Crystal	Symmetry	Case	Method	Remark	Result	expt.
Mg₂LaSmCu₄	P-6m2	+1% uniaxial strain along [0001]	DFT-LDA	-	calculated band gap E_g 0.00 eV	-
La₂Rh₄FeAs₃	P-4m2	-	GGA-PBEsol	-	elastic tensor component C13 125.8 GPa; elastic tensor component C33 233.3 GPa; elastic tensor component C44 70.25 GPa; largest on-site spin moment 2.706 μ_B; Poisson's ratio (Voigt–Reuss–Hill average) 0.324; longitudinal acoustic velocity (polycrystalline average) 5.092 km s⁻¹	-
Bi₂S₃	P31c	-	HSE06 hybrid DFT	-	a-axis lattice constant 9.309 Å; length of lattice vector c 7.130 Å; density 6.381 g/cm^3; average nearest-neighbor distance 2.550 Å; shortest S nearest-neighbour distance 2.522 Å; distance from S to its farthest first-shell neighbor 2.921 Å	Bi2S3 (bismuthinite, stibnite type, Pnma): density = 6.8081 g/cm³ (299 K, X-ray diffraction)
PdPtNi₂Ge₂	P4mm	-	SevenNet-0 (machine-learned potential)	-	lowest q = 0 optical phonon frequency ν_opt (minus sign if imaginary) 44.63 cm⁻¹	-
MgAuF₅	P-1	-	GGA-PBEsol	-	lowest q = 0 optical phonon frequency ν_opt (minus sign if imaginary) 110.8 cm⁻¹; mean electronic dielectric constant ε_∞ 2.616; long-wavelength index of refraction (isotropic average) 1.617	-
Cs2CeBr6	P-3m1	on the lattice of Cs2CeCl6	PET-OMat-S (machine-learned potential)	-	compression modulus 20 GPa	-
SiBr3	R-3	on the lattice of SiI3	mTASK	doubtful	electron effective mass m* 3.51 m₀	-
RbAgC₂N₂	R-3m	-	RS-DDH	-	E_onset (α = 10 μm⁻¹) 7.144 eV; reflectance (589 nm) 3.578 %; refractive index n (λ = 589 nm) 1.467; 589 nm extinction coefficient 0.000; refractive index n (λ = 193 nm) 1.674; 193 nm extinction coefficient 0.000	-
PF₃	P6₃	at 2 GPa	MVS	doubtful	electron effective mass m* 1.97 m₀	-
IrNi₁₂Ga₃	P4/mmm	-	GGA-PBEsol	-	magnetization M 0.20 μB/atom	-
SnPb5SeTe5	Cm	-	GGA-PBEsol	doubtful	electron effective mass m* 0.12 m₀	-
Fe₆Co	R-3m	at 4.5 GPa	MEAM (force field)	-	cell volume per atom 11.4 Å³ per atom	-
BaPdZn₃	Pm-3m	at 6 GPa	DFT-LDA	-	density of states within about 0.2 eV of the Fermi energy 0.528 states/eV per atom	-
TbPtC2	Amm2	-	SevenNet-0 (machine-learned potential)	-	formation energy from the elements -0.35 eV/atom	-
Ruddlesden-Popper Sr2SnO4	I4/mmm	at 3 GPa	rigid-ion Morse (force field)	-	cell volume per atom 14.6 Å³ per atom	-
Zr3TaSn2	P-3m1	-	r2SCAN meta-GGA	-	formation energy from the elements -0.38 eV/atom	-